First-principles data

According to r2SCAN, Rh on the Al site in Ga₇AlAs₈ in F4̄3m, #216 (chemically ordered alloy) has a distance from the Rh atom to its nearest neighbour, As (charge +2) of 2.37 Å, a displacement of the Rh atom from the lattice site (charge +2) of 0.05 Å, a distance from the Rh atom to its nearest neighbour, As (charge +1) of 2.39 Å, a displacement of the Rh atom from the lattice site (charge +1) of 0.00 Å, a distance from the Rh atom to its nearest neighbour, As (charge -2) of 2.39 Å and a displacement of the Rh atom from the lattice site (charge -2) of 0.11 Å.

According to DD-RSH-CAM, Rh on the Al site in Al₈SbAs₇ in F4̄3m, #216 (ordered-alloy host, Wyckoff position 16e, coordinated by 3 As and 1 Sb (mean bond length 2.49 Å)) has a distance from the Rh atom to its nearest neighbour, As (charge +2) of 2.37 Å, a displacement of the Rh atom from the lattice site (charge +2) of 0.10 Å, a distance from the Rh atom to its nearest neighbour, As (charge +1) of 2.39 Å, a displacement of the Rh atom from the lattice site (charge +1) of 0.11 Å, a distance from the Rh atom to its nearest neighbour, As (charge 0) of 2.36 Å and a displacement of the Rh atom from the lattice site (charge 0) of 0.27 Å.